Simulation summary

Compound & Symmetry & System & Theory & Result \\
\hline
HfZr₃C₂ (hafnium zirconium carbide) & P3̄m1, #164 & (0001) surface & RPBE & H adsorption energy (RPBE) -1.27 eV; E_ads of OH (RPBE) -2.541 eV; RPBE adsorption energy of H relative to that of OH 1.27 eV \\
MgCd₃Te₄ (magnesium cadmium telluride) & Amm2, #38 & - & mBJ & calculated difference between the lowest direct gap and the fundamental band gap in mBJ 0.00 eV \\